{"compound": "In2AlGaSb4", "space_group": "I-4", "method": "PBEsol", "remark": "doubtful: the gap is so narrow that the bands may be inverted", "hole effective mass mh* harmonically averaged over directions [m_0]": 0.043}
{"compound": "PbFCl-type BaFCl", "system": "substitutional sulfur impurity at the chlorine site, 1 out of 8", "method": "PBEsol", "total spin moment ms of the cell [μB]": 0.997, "maximum site-projected spin moment [μB]": 0.486}
{"compound": "TaScC2", "space_group": "R-3m, No. 166", "system": "neutral oxygen at an interstitial site, 28-atom supercell, referenced to the pure elements", "method": "PBEsol", "formation energy E_f [eV]": 0.41}
{"compound": "NbTaAsP", "space_group": "Pc, No. 7", "system": "(010)-oriented surface, 14.5 Å slab", "method": "r²SCAN", "specific surface energy [J/m²]": 1.98}
{"compound": "VGeO4", "space_group": "Cmmm, No. 65", "system": "(100)-oriented surface, 9.5 Å slab", "method": "PBEsol", "total magnetic moment per atom [μB/atom]": 0.13}
{"compound": "In5P4Sb", "space_group": "Cm", "system": "neutral In interstitial, 30-atom cell, from the pure elements", "method": "PET-OMat-S (machine-learned potential)", "formation energy E_f [eV]": 1.98}
{"compound": "anatase hafnium oxide", "space_group": "I4_1/amd, No. 141", "system": "neutral hafnium vacancy, supercell size: 30 atoms", "method": "PBEsol", "total spin moment ms of the cell [μB]": 4, "maximum site-projected spin moment [μB]": 0.516}
{"compound": "GaAlIn2O6", "space_group": "R3, No. 146", "system": "neutral native oxygen interstitial, supercell size: 40 atoms", "method": "PBE", "computed largest gap near EF [eV]": 2.042, "computed E_LUMO − E_HOMO [eV]": 2.042}
{"compound": "8H-silicon carbide", "space_group": "P6_3mc, No. 186", "method": "r²SCAN", "computed largest gap near EF [eV]": 2.166, "computed E_LUMO − E_HOMO [eV]": 2.166, "observed": "band gap = 2.86 eV (8H, indirect, exciton gap)"}
{"compound": "IrMo", "space_group": "P-6m2, No. 187", "system": "(11-20)-oriented surface, 8.2 Å slab", "method": "LDA", "work function Φ [eV]": 4.83}
{"compound": "Ni4Pt2Fe", "space_group": "R-3m, No. 166", "system": "(11-20)-oriented surface, 4.0 Å slab", "method": "PBE", "DOS within ~0.2 eV of EF [states/eV per atom]": 1.495, "spin polarisation in the vicinity of the Fermi level [%]": -69.48, "maximum site-projected spin moment [μB]": 3.060}
{"compound": "MoWN2", "space_group": "P3m1, No. 156", "system": "(11-20)-oriented surface, 5.8 Å slab", "method": "PET-OMat-S (machine-learned potential)", "specific surface energy [J/m²]": 1.26}